According to HSEsol, a neutral vacancy on the Au sublattice (VAu) in Sn2AuNi2 (No. 156) (calculated in a cell of 30 atoms) has a DOS within ~0.4 eV of E_F of 0.313 states/eV per atom. According to HSE06, a Ce atom occupying a Ti lattice site (CeTi) in C54 titanium disilicide (site fraction 1/12) has a DOS within ~0.4 eV of E_F of 0.321 states/eV per atom. At the r2SCAN level, Pt substituting for Rh (4-fold site) in La2Rh3CuGa4 (P-4m2) (16.7% Pt) shows a DOS within ~0.4 eV of E_F of 0.665 states/eV per atom. According to LDA, a Ga atom occupying an Al lattice site (GaAl) (site 4 of 4) in Al9Ag2Ti (No. 123) (11.1% Ga substitution) has a DOS within ~0.4 eV of E_F of 0.421 states/eV per atom.